Simulation summary

Compound & Symmetry & Case & Functional & Remark & Result \\
\hline
Au3Sn2 & Fdd2 & (010) surface, 10.4 Å film & GGA-PBEsol & - & D(E) averaged from about 0.2 eV below to about 0.2 eV above E$_{F}$ 0.365 states/eV per atom \\
Pd$_{4}$NiIn$_{5}$(110) & P4/mmm & 4.5 Å film & GGA-PBEsol & - & D(E) averaged from about 0.2 eV below to about 0.2 eV above E$_{F}$ 0.518 states/eV per atom \\
Ta5W2 & R-3m & - & HSE & - & D(E) averaged from about 0.2 eV below to about 0.2 eV above E$_{F}$ 0.716 states/eV per atom \\
CuAl$_{8}$(100) & I4/mmm & 8.4 Å film & GGA-PBEsol & - & D(E) averaged from about 0.2 eV below to about 0.2 eV above E$_{F}$ 0.367 states/eV per atom \\
ZrTi$_{2}$Nb$_{6}$ & C2/m & - & AM05 & - & D(E) averaged from about 0.2 eV below to about 0.2 eV above E$_{F}$ 1.652 states/eV per atom \\
BaAl$_{2}$Sn$_{2}$(100) & P4/nmm & 7.6 Å film & TASK & doubtful & D(E) averaged from about 0.2 eV below to about 0.2 eV above E$_{F}$ 0.324 states/eV per atom \\
V4CrIr5 & P4/mmm & - & HSE & - & D(E) averaged from about 0.2 eV below to about 0.2 eV above E$_{F}$ 0.753 states/eV per atom \\
MnFe$_{2}$Co$_{3}$(010) & Cmmm & 8.0 Å film & GGA-PBEsol & - & D(E) averaged from about 0.2 eV below to about 0.2 eV above E$_{F}$ 1.127 states/eV per atom; near-E$_{F}$ spin polarization -26.98 %; maximum site-projected spin moment 3.161 μ_B \\
Sc2RuPd & P4/mmm & (110) surface, 9.1 Å film & r²SCAN+SOC & - & D(E) averaged from about 0.2 eV below to about 0.2 eV above E$_{F}$ 0.624 states/eV per atom \\
CoPt & - & (001) film, about 7 Å thick, with Ni for the outermost Pt & r²SCAN+SOC & - & D(E) averaged from about 0.2 eV below to about 0.2 eV above E$_{F}$ 1.458 states/eV per atom; maximum site-projected spin moment 1.952 μ_B; largest single-atom μ$_{orb}$ (magnitude) 0.092 μ_B \\
Sc$_{5}$PdNi$_{4}$ & P4/mmm & - & r²SCAN+rVV10 & - & D(E) averaged from about 0.2 eV below to about 0.2 eV above E$_{F}$ 0.644 states/eV per atom \\
Pd$_{3}$CuZn & Cmcm & - & HSE12s & doubtful & D(E) averaged from about 0.2 eV below to about 0.2 eV above E$_{F}$ 0.252 states/eV per atom \\
ZrBi(101) & P4/nmm & 13.4 Å film & rMS-RPBEl & - & D(E) averaged from about 0.2 eV below to about 0.2 eV above E$_{F}$ 0.677 states/eV per atom \\
Cu$_{3}$In(100) & I4/mmm & 5.7 Å film & r²SCAN+SOC & doubtful & D(E) averaged from about 0.2 eV below to about 0.2 eV above E$_{F}$ 0.410 states/eV per atom \\
In$_{2}$Sb$_{2}$Se$_{3}$Te$_{3}$ & P1 & 2D slab, 2 layers & HSE06+D3(BJ) & - & D(E) averaged from about 0.2 eV below to about 0.2 eV above E$_{F}$ 0.193 states/eV per atom \\
Nb$_{8}$Pt & - & slab model of the (110) surface, about 14 Å thick, with Ti for the outermost Nb & GGA-PBEsol & - & D(E) averaged from about 0.2 eV below to about 0.2 eV above E$_{F}$ 1.376 states/eV per atom \\